{"formula": "a shorted capacitor of polar (Pca21) Hf0.5Zr0.5O2 (001) between Si-ended CoSi2(001) electrodes", "case": "8 cation planes thick, ordered alloy, fluorite-type CoSi2 strained to fit the film, abrupt single-domain model, polarization counted from cubic fluorite, at the interface that the polarization points toward", "xc": "r²SCAN+rVV10", "remark": "not checked against measurements; the electrode is strained by up to 5.1%", "O(film)–Si(electrode) contacts per unit interface area [per nm²]": 7.6, "length of the shortest contact between oxygen in the film and silicon in the electrode [Å]": 1.73, "average O(film)–Si(electrode) bond length [Å]": 1.73, "Hf(film)–Si(electrode) contacts per unit interface area [per nm²]": 15.1, "length of the shortest contact between hafnium in the film and silicon in the electrode [Å]": 2.82, "average Hf(film)–Si(electrode) bond length [Å]": 2.96}